Computed values

Formula; Functional; Theoretical minimum vertical band gap [eV]
cubic perovskite CaSnO3; DFT-LDA; 2.661